Calculated properties

At the r2SCAN+rVV10 level, orthorhombic YRuAl (Pnma) shows a formation energy of -0.6 eV per atom.
At the HSE level, monoclinic Rb2TeSe4 (C2/m) shows a computed least direct gap of 1.79 eV and a computed band gap with spin-orbit coupling of 1.63 eV.
According to r²SCAN, tetragonal Sr4CuZnW2O12 (P4/m) has a bulk modulus of 148 GPa.
According to HSE, NaAlTe2 (I4/mcm) has a computed least direct gap of 2.07 eV, a density of 4.34 g/cm³ and an energy above competing phases of 14 meV/atom.
At the r²SCAN level, Nb3Be2B2 (Immm) shows a density of 6.68 g/cm³, an energy above competing phases of 6 meV/atom, a cohesive energy of 6.23 eV/atom and a states at Fermi level of 0.25 per eV per atom.
According to HSE, Cu2CdGeTe3Se (Cm) has a computed least direct gap of 0.70 eV and a computed band gap with spin-orbit coupling of 0.50 eV.
At the r²SCAN level, the (11-1) surface of K4Au8Ga (C2/m) shows a surface energy of 0.5 J/m².
At the r²SCAN level, monoclinic KLiTiO3 (C2/c) shows a magnetic moment of 0.0 μB per atom.